Calculated properties

orthorhombic CsSrVF$_6$ (Imma, no. 74)
functional: r2SCAN+U
m$_e$* (DOS): 31 m_e
N$_c$ at 300 K: 4.2e+21 per cm³
energy distance to the next-lowest conduction band with the same spin orientation: 1.21 eV
hole DOS mass m$_{dh}$: 25 m_e
VB effective density of states at 300 K: 3.1e+21 per cm³
energy separation to the next valence band of the same spin: 0.02 eV

orthorhombic Hf$_2$Sb$_2$S$_7$ (Imm2, no. 44)
functional: r2SCAN+rVV10
m$_e$* (DOS): 2.1 m_e
N$_c$ at 300 K: 7.8e+19 per cm³
CB1–CB2 separation: 0.51 eV
m$_h$*: 1.4 m_e
hole DOS mass m$_{dh}$: 2.6 m_e
VB effective density of states at 300 K: 1e+20 per cm³

orthorhombic Sr$_5$Sn$_2$Te$_2$ (Cmce, no. 64)
functional: r2SCAN+rVV10
m$_e$* (DOS): 3.4 m_e
N$_c$ at 300 K: 1.5e+20 per cm³
CB1–CB2 separation: 0.00 eV
m$_h$*: 0.98 m_e
hole DOS mass m$_{dh}$: 4.6 m_e
VB effective density of states at 300 K: 2.5e+20 per cm³

Cs2IrCl4F2 (C2/m)
functional: r2SCAN+rVV10
m$_e$* (DOS): 12 m_e
N$_c$ at 300 K: 1.1e+21 per cm³
energy distance to the next-lowest conduction band with the same spin orientation: 1.82 eV
m$_h$*: 10 m_e
hole DOS mass m$_{dh}$: 6.4 m_e
VB effective density of states at 300 K: 4e+20 per cm³

tetragonal SrPbBr$_2$F$_2$ (P4mm, no. 99)
functional: r2SCAN meta-GGA
m$_e$* (DOS): 0.44 m_e
N$_c$ at 300 K: 7.3e+18 per cm³
CB1–CB2 separation: 2.46 eV
m$_h$*: 2.5 m_e
hole DOS mass m$_{dh}$: 6.6 m_e
VB effective density of states at 300 K: 4.3e+20 per cm³

LaIrF6 (Fm-3m)
functional: r2SCAN meta-GGA
m$_e$* (DOS): 7.6 m_e
N$_c$ at 300 K: 5.3e+20 per cm³
CB1–CB2 separation: 0.00 eV
m$_h$*: 8.2 m_e
hole DOS mass m$_{dh}$: 28 m_e
VB effective density of states at 300 K: 3.8e+21 per cm³

monoclinic Pb$_2$CuCl$_6$ (P2$_1$/c, no. 14)
functional: r2SCAN+rVV10
m$_e$* (DOS): 7.9 m_e
N$_c$ at 300 K: 5.6e+20 per cm³
energy distance to the next-lowest conduction band with the same spin orientation: 0.00 eV
energy separation to the opposite-spin conduction band minimum: 2.74 eV
m$_h$*: 7.7 m_e
hole DOS mass m$_{dh}$: 6.5 m_e

triclinic Bi$_2$MnInO$_6$ (P1, no. 1)
functional: r2SCAN+U
m$_e$* (DOS): 1.6 m_e
N$_c$ at 300 K: 5e+19 per cm³
energy distance to the next-lowest conduction band with the same spin orientation: 1.70 eV
energy separation to the opposite-spin conduction band minimum: 1.18 eV
m$_h$*: 1.9 m_e
hole DOS mass m$_{dh}$: 1.5 m_e

triclinic HgIn$_2$TeS$_3$ (P1, no. 1)
functional: r2SCAN+rVV10
m$_e$* (DOS): 0.16 m_e
N$_c$ at 300 K: 1.6e+18 per cm³
CB1–CB2 separation: 1.74 eV
m$_h$*: 0.54 m_e
hole DOS mass m$_{dh}$: 0.95 m_e
VB effective density of states at 300 K: 2.3e+19 per cm³

triclinic Fe$_9$Ti$_3$O$_{16}$ (P$\bar{1}$, no. 2)
functional: r2SCAN+U
m$_e$* (DOS): 8.2 m_e
N$_c$ at 300 K: 5.9e+20 per cm³
energy distance to the next-lowest conduction band with the same spin orientation: 0.09 eV
energy separation to the opposite-spin conduction band minimum: 0.54 eV
m$_h$*: 18 m_e
hole DOS mass m$_{dh}$: 8.6 m_e

orthorhombic TmAgSe$_2$ (P2$_1$2$_1$2$_1$, no. 19)
functional: r2SCAN meta-GGA
m$_e$* (DOS): 1.3 m_e
N$_c$ at 300 K: 3.8e+19 per cm³
CB1–CB2 separation: 0.00 eV
m$_h$*: 0.61 m_e
hole DOS mass m$_{dh}$: 0.62 m_e
VB effective density of states at 300 K: 1.2e+19 per cm³

cubic MgMnCr$_4$Se$_8$ (F$\bar{4}$3m, no. 216)
functional: r2SCAN meta-GGA
m$_e$* (DOS): 0.85 m_e
N$_c$ at 300 K: 2e+19 per cm³
energy distance to the next-lowest conduction band with the same spin orientation: 0.08 eV
energy separation to the opposite-spin conduction band minimum: 0.65 eV
m$_h$*: 2.4 m_e
hole DOS mass m$_{dh}$: 3.5 m_e

Ba8RhP3Br4 (R-3m)
functional: r2SCAN+rVV10
m$_e$* (DOS): 1.7 m_e
N$_c$ at 300 K: 5.4e+19 per cm³
CB1–CB2 separation: 0.00 eV
m$_h$*: 3.8 m_e
hole DOS mass m$_{dh}$: 5.2 m_e
VB effective density of states at 300 K: 3e+20 per cm³

monoclinic CsB$_3$O$_3$F$_2$(OH)$_2$ (P2$_1$/c, no. 14)
functional: r2SCAN meta-GGA
m$_e$* (DOS): 0.57 m_e
N$_c$ at 300 K: 1.1e+19 per cm³
CB1–CB2 separation: 0.53 eV
m$_h$*: 9.1 m_e
hole DOS mass m$_{dh}$: 11 m_e
VB effective density of states at 300 K: 9.1e+20 per cm³

ZnV2O4 (P1)
functional: r2SCAN+U
m$_e$* (DOS): 5.4 m_e
N$_c$ at 300 K: 3.1e+20 per cm³
energy distance to the next-lowest conduction band with the same spin orientation: 0.07 eV
energy separation to the opposite-spin conduction band minimum: 0.07 eV
m$_h$*: 12 m_e
hole DOS mass m$_{dh}$: 5.1 m_e

SrNb2O3(PO4)2 (R-3m)
functional: r2SCAN meta-GGA
m$_e$* (DOS): 1.2 m_e
N$_c$ at 300 K: 3.4e+19 per cm³
CB1–CB2 separation: 0.15 eV
m$_h$*: 2.9 m_e
hole DOS mass m$_{dh}$: 8.9 m_e
VB effective density of states at 300 K: 6.6e+20 per cm³

monoclinic NaLiNpSe$_3$ (P2$_1$/m, no. 11)
functional: r2SCAN+rVV10
m$_e$* (DOS): 19 m_e
N$_c$ at 300 K: 2e+21 per cm³
energy distance to the next-lowest conduction band with the same spin orientation: 0.00 eV
m$_h$*: 4.9 m_e
hole DOS mass m$_{dh}$: 6.8 m_e
VB effective density of states at 300 K: 4.4e+20 per cm³

triclinic Tl$_2$AuInBr$_6$ (P1, no. 1)
functional: r2SCAN+rVV10
m$_e$* (DOS): 0.54 m_e
N$_c$ at 300 K: 9.9e+18 per cm³
CB1–CB2 separation: 1.26 eV
m$_h$*: 1.6 m_e
hole DOS mass m$_{dh}$: 2.4 m_e
VB effective density of states at 300 K: 9.2e+19 per cm³

RbZn2SbH2 (Cmcm)
functional: r2SCAN meta-GGA
m$_e$* (DOS): 2.0 m_e
N$_c$ at 300 K: 7e+19 per cm³
CB1–CB2 separation: 0.52 eV
m$_h$*: 0.86 m_e
hole DOS mass m$_{dh}$: 1.0 m_e
VB effective density of states at 300 K: 2.5e+19 per cm³

CaYO2(O2) (Cm)
functional: r2SCAN meta-GGA
m$_e$* (DOS): 3.5 m_e
N$_c$ at 300 K: 1.6e+20 per cm³
energy distance to the next-lowest conduction band with the same spin orientation: 4.12 eV
m$_h$*: 6.5 m_e
hole DOS mass m$_{dh}$: 7.6 m_e
VB effective density of states at 300 K: 5.2e+20 per cm³

SrLa2Te4 (Imma)
functional: r2SCAN+rVV10
m$_e$* (DOS): 0.56 m_e
N$_c$ at 300 K: 1e+19 per cm³
CB1–CB2 separation: 0.06 eV
m$_h$*: 1.3 m_e
hole DOS mass m$_{dh}$: 2.0 m_e
VB effective density of states at 300 K: 7.3e+19 per cm³

tetragonal Cu$_2$ZnO$_4$ (I4$_1$/a, no. 88)
functional: r2SCAN meta-GGA
m$_e$* (DOS): 9.0 m_e
N$_c$ at 300 K: 6.7e+20 per cm³
CB1–CB2 separation: 0.42 eV
m$_h$*: 7.1 m_e
hole DOS mass m$_{dh}$: 23 m_e
VB effective density of states at 300 K: 2.8e+21 per cm³

triclinic C$_{16}$H$_{16}$N$_4$O$_3$ (P$\bar{1}$, no. 2)
functional: r2SCAN+rVV10
m$_e$* (DOS): 13 m_e
N$_c$ at 300 K: 1.2e+21 per cm³
CB1–CB2 separation: 0.00 eV
m$_h$*: 27 m_e
hole DOS mass m$_{dh}$: 10 m_e
VB effective density of states at 300 K: 8.4e+20 per cm³

orthorhombic Li$_2$MgGeSe$_4$ (Pmn2$_1$, no. 31)
functional: r2SCAN meta-GGA
m$_e$* (DOS): 1.2 m_e
N$_c$ at 300 K: 3.3e+19 per cm³
CB1–CB2 separation: 0.00 eV
m$_h$*: 1.3 m_e
hole DOS mass m$_{dh}$: 2.1 m_e
VB effective density of states at 300 K: 7.8e+19 per cm³